r²SCAN+rVV10 gives Mo-site-doped 2H-MoTe2 (P63/mmc) with an atomic ratio Zr/(Mo + Zr) of 4.17% (5.4×10²⁰ cm⁻³) (bulk layered crystal, periodic array of neutral dopants, at the undoped r2SCAN+rVV10 lattice, site symmetry mm2) (remark: not checked against measurements; another form is close in energy, and other methods may prefer it) a mean nearest-neighbor distance of Zr of 2.841 Å, a shortest nearest-neighbor distance of Zr of 2.834 Å, a longest nearest-neighbor distance of Zr of 2.855 Å, a displacement of Zr from the lattice site of 0.03 Å, a magnetic moment per dopant of 1.97 μB and a mean nearest-neighbor distance of the replaced atom in the undoped host of 2.722 Å.